Simulation summary

When Ca2LaRuO6 (calcium lanthanum ruthenium oxide) (No. 2) is calculated with LDA (remark: not the ground state; doubtful: it includes the strain energy of another functional's geometry), the formation energy is -2.7 eV per atom.